DFT results

Ca3ZnAl4O10 (Pca2_1, No. 29); r2SCAN; maximum longitudinal piezoelectric stress coefficient: 0.13 C m⁻²; longitudinal piezoelectric d constant maximised over direction: 0.8 pC/N; maximum shear piezoelectric response d_shear: 1.5 pC/N; abs(d_h): 0.7 pC/N; maximum longitudinal piezoelectric voltage coefficient: 9.0 mV m/N; max. thickness-mode k²: 0.1 %
Ag2MnSiS4 (I-42m, No. 121); r2SCAN and HSE06; maximum longitudinal piezoelectric stress coefficient: 0.30 C m⁻²; longitudinal piezoelectric d constant maximised over direction: 7.0 pC/N; maximum shear piezoelectric response d_shear: 12.6 pC/N; abs(d_h): 0.0 pC/N; maximum longitudinal piezoelectric voltage coefficient: 96.6 mV m/N; max. thickness-mode k²: 1.3 %
LiAlAs2O7 (C2); r2SCAN; maximum longitudinal piezoelectric stress coefficient: 1.25 C m⁻²; abs(d_h): 1.6 pC/N
ordered Hg0.5Cd0.5S (Pna2_1, No. 33); r2SCAN+rVV10 and r2SCAN; maximum longitudinal piezoelectric stress coefficient: 0.61 C m⁻²; longitudinal piezoelectric d constant maximised over direction: 14.4 pC/N; maximum shear piezoelectric response d_shear: 25.1 pC/N; abs(d_h): 1.0 pC/N; maximum longitudinal piezoelectric voltage coefficient: 105 mV m/N; max. thickness-mode k²: 3.2 %
GaPOSe3 (P1, No. 1); r2SCAN; maximum longitudinal piezoelectric stress coefficient: 0.20 C m⁻²; longitudinal piezoelectric d constant maximised over direction: 5.5 pC/N; maximum shear piezoelectric response d_shear: 11.3 pC/N; abs(d_h): 4.7 pC/N; maximum longitudinal piezoelectric voltage coefficient: 86.8 mV m/N; max. thickness-mode k²: 1.0 %
ordered Mg0.5Zn0.5S (Cm, No. 8); r2SCAN; maximum longitudinal piezoelectric stress coefficient: 0.28 C m⁻²; longitudinal piezoelectric d constant maximised over direction: 3.7 pC/N; maximum shear piezoelectric response d_shear: 7.0 pC/N; abs(d_h): 0.0 pC/N; maximum longitudinal piezoelectric voltage coefficient: 54.7 mV m/N; max. thickness-mode k²: 1.0 %
AgMg2InS4 (Cm, No. 8); r2SCAN; maximum longitudinal piezoelectric stress coefficient: 0.74 C m⁻²; longitudinal piezoelectric d constant maximised over direction: 14.5 pC/N; maximum shear piezoelectric response d_shear: 19.7 pC/N; abs(d_h): 3.0 pC/N; maximum longitudinal piezoelectric voltage coefficient: 156 mV m/N; max. thickness-mode k²: 7.5 %
Sr2LaCu2GaO7 (Ima2); r2SCAN and HSE06; maximum longitudinal piezoelectric stress coefficient: 0.67 C m⁻²; longitudinal piezoelectric d constant maximised over direction: 4.0 pC/N; maximum shear piezoelectric response d_shear: 6.6 pC/N; abs(d_h): 0.4 pC/N; maximum longitudinal piezoelectric voltage coefficient: 27.0 mV m/N; max. thickness-mode k²: 1.3 %
C12H22CaO14 (calcium gluconate) (C2, No. 5); r2SCAN+rVV10 and r2SCAN; maximum longitudinal piezoelectric stress coefficient: 0.16 C m⁻²; longitudinal piezoelectric d constant maximised over direction: 6.5 pC/N; maximum longitudinal piezoelectric voltage coefficient: 179 mV m/N; max. thickness-mode k²: 1.6 %; highest electromechanical coupling k² in the thickness-shear mode: 2.6 %; maximum effective transverse piezoelectric stress constant of a clamped thin film: 0.12 C m⁻²
CaAlAsO (P6_3mc, No. 186); r2SCAN; maximum longitudinal piezoelectric stress coefficient: 0.50 C m⁻²; longitudinal piezoelectric d constant maximised over direction: 5.2 pC/N; maximum shear piezoelectric response d_shear: 10.8 pC/N; abs(d_h): 1.9 pC/N; maximum longitudinal piezoelectric voltage coefficient: 51.7 mV m/N; max. thickness-mode k²: 1.7 %
SrLaMgRuO6 (Pc, No. 7); r2SCAN and HSE06; maximum longitudinal piezoelectric stress coefficient: 0.38 C m⁻²; longitudinal piezoelectric d constant maximised over direction: 2.2 pC/N; maximum shear piezoelectric response d_shear: 3.3 pC/N; abs(d_h): 0.7 pC/N; maximum longitudinal piezoelectric voltage coefficient: 12.3 mV m/N; max. thickness-mode k²: 0.3 %
CuFeAlO4 (P2_1, No. 4); r2SCAN+U and HSE06; maximum longitudinal piezoelectric stress coefficient: 0.08 C m⁻²; longitudinal piezoelectric d constant maximised over direction: 0.5 pC/N; maximum shear piezoelectric response d_shear: 1.7 pC/N; abs(d_h): 0.2 pC/N; maximum longitudinal piezoelectric voltage coefficient: 5.3 mV m/N; max. thickness-mode k²: 0.0 %
LaCuZnP2 (P3m1); r2SCAN; maximum longitudinal piezoelectric stress coefficient: 0.39 C m⁻²; longitudinal piezoelectric d constant maximised over direction: 9.9 pC/N; maximum shear piezoelectric response d_shear: 24.1 pC/N; abs(d_h): 0.3 pC/N; maximum longitudinal piezoelectric voltage coefficient: 41.8 mV m/N; max. thickness-mode k²: 0.4 %
ZnMnWO6 (P4_2nm, No. 102); r2SCAN+U and HSE06; maximum longitudinal piezoelectric stress coefficient: 0.81 C m⁻²; longitudinal piezoelectric d constant maximised over direction: 3.1 pC/N; maximum shear piezoelectric response d_shear: 6.7 pC/N; abs(d_h): 2.7 pC/N; maximum longitudinal piezoelectric voltage coefficient: 12.8 mV m/N; max. thickness-mode k²: 0.8 %
Mg2InTaO6 (R3); r2SCAN; maximum longitudinal piezoelectric stress coefficient: 0.66 C m⁻²; longitudinal piezoelectric d constant maximised over direction: 4.7 pC/N; maximum shear piezoelectric response d_shear: 9.8 pC/N; abs(d_h): 1.4 pC/N; maximum longitudinal piezoelectric voltage coefficient: 34.4 mV m/N; max. thickness-mode k²: 1.1 %
InNb3(PO4)6 (R3, No. 146); r2SCAN; maximum longitudinal piezoelectric stress coefficient: 0.19 C m⁻²; longitudinal piezoelectric d constant maximised over direction: 1.9 pC/N; maximum shear piezoelectric response d_shear: 3.5 pC/N; abs(d_h): 1.7 pC/N; maximum longitudinal piezoelectric voltage coefficient: 19.9 mV m/N; max. thickness-mode k²: 0.3 %
CoTiV4O12 (C2, No. 5); r2SCAN+U and HSE06; maximum longitudinal piezoelectric stress coefficient: 0.76 C m⁻²; longitudinal piezoelectric d constant maximised over direction: 8.4 pC/N; maximum shear piezoelectric response d_shear: 24.8 pC/N; maximum longitudinal piezoelectric voltage coefficient: 41.6 mV m/N; max. thickness-mode k²: 1.6 %; highest electromechanical coupling k² in the thickness-shear mode: 2.5 %
CuGe2P3 (Cc); r2SCAN; maximum longitudinal piezoelectric stress coefficient: 0.32 C m⁻²; longitudinal piezoelectric d constant maximised over direction: 2.0 pC/N; maximum shear piezoelectric response d_shear: 3.0 pC/N; abs(d_h): 0.7 pC/N; maximum longitudinal piezoelectric voltage coefficient: 12.2 mV m/N; max. thickness-mode k²: 0.3 %
BeCN2 (I-4m2); r2SCAN; maximum longitudinal piezoelectric stress coefficient: 0.13 C m⁻²; longitudinal piezoelectric d constant maximised over direction: 1.5 pC/N; maximum shear piezoelectric response d_shear: 6.0 pC/N; abs(d_h): 0.0 pC/N; maximum longitudinal piezoelectric voltage coefficient: 27.4 mV m/N; max. thickness-mode k²: 0.2 %
Zr2FePtSb2 (I-42d, No. 122); r2SCAN; maximum longitudinal piezoelectric stress coefficient: 0.57 C m⁻²; longitudinal piezoelectric d constant maximised over direction: 4.2 pC/N; maximum shear piezoelectric response d_shear: 11.0 pC/N; abs(d_h): 0.0 pC/N; maximum longitudinal piezoelectric voltage coefficient: 16.7 mV m/N; max. thickness-mode k²: 0.5 %
CaAl2O4 (P63); r2SCAN; maximum longitudinal piezoelectric stress coefficient: 0.61 C m⁻²; longitudinal piezoelectric d constant maximised over direction: 5.6 pC/N; maximum shear piezoelectric response d_shear: 11.3 pC/N; abs(d_h): 4.7 pC/N; maximum longitudinal piezoelectric voltage coefficient: 69.0 mV m/N; max. thickness-mode k²: 3.6 %
Ca2InGaS5 (Cmc2_1, No. 36); r2SCAN; maximum longitudinal piezoelectric stress coefficient: 0.61 C m⁻²; abs(d_h): 11.3 pC/N; max. thickness-mode k²: 2.7 %; maximum effective transverse piezoelectric stress constant of a clamped thin film: 0.62 C m⁻²
ZnAl4As4Se (R3m, No. 160); r2SCAN; maximum longitudinal piezoelectric stress coefficient: 0.10 C m⁻²; longitudinal piezoelectric d constant maximised over direction: 0.8 pC/N; maximum shear piezoelectric response d_shear: 1.3 pC/N; abs(d_h): 0.7 pC/N; maximum longitudinal piezoelectric voltage coefficient: 9.0 mV m/N; max. thickness-mode k²: 0.1 %
La2TeO6 (lanthanum orthotellurate) (P2_12_12_1, No. 19); r2SCAN; maximum longitudinal piezoelectric stress coefficient: 0.17 C m⁻²; longitudinal piezoelectric d constant maximised over direction: 1.7 pC/N; maximum shear piezoelectric response d_shear: 6.4 pC/N; abs(d_h): 0.0 pC/N; maximum longitudinal piezoelectric voltage coefficient: 13.5 mV m/N; max. thickness-mode k²: 0.1 %
Cu2CdSiS4 (I-42m); r2SCAN; maximum longitudinal piezoelectric stress coefficient: 0.32 C m⁻²; longitudinal piezoelectric d constant maximised over direction: 3.8 pC/N; maximum shear piezoelectric response d_shear: 7.7 pC/N; abs(d_h): 0.0 pC/N; maximum longitudinal piezoelectric voltage coefficient: 43.8 mV m/N; max. thickness-mode k²: 0.9 %
ZnAlON (Pmc2_1, No. 26); r2SCAN; maximum longitudinal piezoelectric stress coefficient: 0.57 C m⁻²; longitudinal piezoelectric d constant maximised over direction: 3.0 pC/N; maximum shear piezoelectric response d_shear: 6.0 pC/N; abs(d_h): 2.3 pC/N; maximum longitudinal piezoelectric voltage coefficient: 35.4 mV m/N; max. thickness-mode k²: 1.6 %
tetragonal silicon disulfide; r2SCAN; maximum longitudinal piezoelectric stress coefficient: 0.07 C m⁻²; longitudinal piezoelectric d constant maximised over direction: 1.8 pC/N; maximum shear piezoelectric response d_shear: 9.0 pC/N; abs(d_h): 0.0 pC/N; maximum longitudinal piezoelectric voltage coefficient: 29.3 mV m/N; max. thickness-mode k²: 0.1 %
ZnBeTe2 (Pmc2_1, No. 26); r2SCAN+rVV10 and r2SCAN; maximum longitudinal piezoelectric stress coefficient: 0.19 C m⁻²; longitudinal piezoelectric d constant maximised over direction: 1.8 pC/N; maximum shear piezoelectric response d_shear: 2.0 pC/N; abs(d_h): 0.6 pC/N; maximum longitudinal piezoelectric voltage coefficient: 20.9 mV m/N; max. thickness-mode k²: 0.3 %
AgFe(SeO3)2 (Pna2_1, No. 33); r2SCAN+U and HSE06; maximum longitudinal piezoelectric stress coefficient: 0.09 C m⁻²; longitudinal piezoelectric d constant maximised over direction: 2.0 pC/N; maximum shear piezoelectric response d_shear: 5.0 pC/N; abs(d_h): 0.6 pC/N; maximum longitudinal piezoelectric voltage coefficient: 19.2 mV m/N; max. thickness-mode k²: 0.1 %
NaLa2(CO3)3F (P-6m2, No. 187); r2SCAN; maximum longitudinal piezoelectric stress coefficient: 0.56 C m⁻²; longitudinal piezoelectric d constant maximised over direction: 6.1 pC/N; maximum shear piezoelectric response d_shear: 12.2 pC/N; abs(d_h): 0.0 pC/N; maximum longitudinal piezoelectric voltage coefficient: 58.1 mV m/N; max. thickness-mode k²: 1.7 %
AgGaSnSe4 (I-4, No. 82); r2SCAN+rVV10 and r2SCAN; maximum longitudinal piezoelectric stress coefficient: 0.19 C m⁻²; longitudinal piezoelectric d constant maximised over direction: 3.9 pC/N; maximum shear piezoelectric response d_shear: 7.0 pC/N; abs(d_h): 0.0 pC/N; maximum longitudinal piezoelectric voltage coefficient: 41.8 mV m/N; max. thickness-mode k²: 0.6 %
CuInGeS4 (I-4, No. 82); r2SCAN; maximum longitudinal piezoelectric stress coefficient: 0.25 C m⁻²; longitudinal piezoelectric d constant maximised over direction: 4.7 pC/N; maximum shear piezoelectric response d_shear: 15.0 pC/N; abs(d_h): 0.0 pC/N; maximum longitudinal piezoelectric voltage coefficient: 54.8 mV m/N; max. thickness-mode k²: 0.9 %